* hcp Ru(10-11) with one adsorbed C atom per cell, cut with its top layer 0.34 Å above the next, 105 Å² surface cell: r2SCAN + Boltzmann transport (remark: this method missed its lab check) fraction of drift momentum lost in surface scattering, 1 - p (0 if specular) 0.636, surface-scattering contribution to the resistivity–thickness product per surface, thick-film limit, averaged over current directions 5.74 μΩ cm nm, one surface's contribution to (ρ − ρ0)d in a thick film with current along [1-210] 5.40 μΩ cm nm, one surface's contribution to (ρ − ρ0)d in a thick film with current along [10-1-2] 6.07 μΩ cm nm, diffuse scattering cross section per defect 12.0 Å², defect-induced increase in the resistivity-thickness product, scaled to a defect density of 1 nm⁻² 1.08 μΩ cm nm
* C segregants at the asymmetric 52.2° Σ75 (3 -4 0)/(2 -11 10) grain boundary in fcc Ir, lowest configuration found in the search, areal density 1.8 solute atoms/nm²: LAK + Landauer transport (remark: the same calculation in r2SCAN missed its lab check on pure metals' clean boundaries) solute-induced increase in specific grain boundary resistance 0.023 fΩ m², ASR (area-specific resistance) 0.639 fΩ m², mean probability of electron backscattering into the (3 -4 0) grain for incidence from that grain 56.3 %, mean probability of electron backscattering into the (2 -11 10) grain for incidence from that grain 55.6 %, Landauer–Büttiker conductance per unit area 0.8761 ×10¹⁵ S/m²